Computed values

| crystal | space group | method | remark | average electron effective mass [m₀] |
|---|---|---|---|---|
| monoclinic In2AlGaSbAs3 | Cm | HSEsol+SOC | - | 0.05 |
| monoclinic VCdBr4 | C2/m | r2SCAN+D3(BJ) | - | 0.37 |
| Li2SnGeSe2S2 | Cm | mBJ | doubtful | 0.63 |
| Tl2Se5 | I4/m | PBEsol+D3(BJ) | doubtful | 0.20 |
| tetragonal Zn4HgSeTe4 | I-4 | PBEsol+D3(BJ) | - | 0.05 |
| hexagonal Li6AsBi | P-6m2 | HSE12s | - | 0.28 |
| Ca4H6BrCl | C2/m | r2SCAN+D3(BJ) | doubtful | 0.58 |
| orthorhombic ZnCd4S2Se3 | Imm2 | DFT-PBEsol | - | 0.08 |
| monoclinic Cd8S6TeSe | Pm | DFT-HSE06 | - | 0.15 |
| cubic LiYPdSi | F-43m | DFT-r2SCAN | - | 0.44 |
| trigonal ZrSn2SSe5 | P3m1 | DFT-PBEsol | - | 0.43 |
| rhombohedral CaAgSeCl | R-3m | optB88-vdW | doubtful: it relaxed to a cell whose proportions differ from the given one's by over 8% | 0.34 |
| monoclinic La2YF3Br6 | C2/m | rVV10 | - | 0.99 |
| rhombohedral RbBiSe2 | R-3m | LDA (VWN) | - | 0.16 |
| ZrAuGa | F-43m | DFT (LDA) | - | 0.37 |
| rhombohedral Pt3S5O | R3 | r2SCAN+D3(BJ) | doubtful | 0.40 |
| rhombohedral RbLi2InBr6 | R-3 | DFT-PBEsol | - | 0.61 |
| rhombohedral CaMg2WO6 | R3 | DFT-HSE06 | doubtful | 2.70 |
| orthorhombic GaAl2P2Sb | Imm2 | DFT-PBEsol | - | 0.17 |
| tetragonal AgAuIn2Se4 | I-4 | DFT-HSE06 | - | 0.05 |
| monoclinic YLuTa2O8 | C2 | MS0 | doubtful | 1.46 |
| monoclinic InGaAl2SbAs3 | Cm | DFT-r2SCAN | - | 0.08 |
| Na3Li2InO4 | C2 | GAM | - | 0.40 |
| tetragonal LaAuO | P4/nmm | MS0 | doubtful: the gap is so narrow that the bands may be inverted | 0.17 |
| rhombohedral NaLi2As | R3m | DFT (LDA) | doubtful: the gap is so narrow that the bands may be inverted | 0.10 |
| rhombohedral HfZrTiS6 | R3 | optB88-vdW | - | 0.63 |
| CaOF | C2/m | DFT-r2SCAN | - | 1.33 |
| tetragonal K2InH5 | P4/mmm | HISS | - | 0.41 |
| orthorhombic BeCd2O3 | Imm2 | DFT-HSE06 | - | 0.26 |
| orthorhombic VIn3O4Cl4 | Fmm2 | BEEF-vdW | doubtful | 7.84 |
| monoclinic HfPtS2Se2 | C2/m | DFT-r2SCAN | - | 0.41 |
| monoclinic Cd4SeS2Te | Pm | DFT (LDA) | - | 0.07 |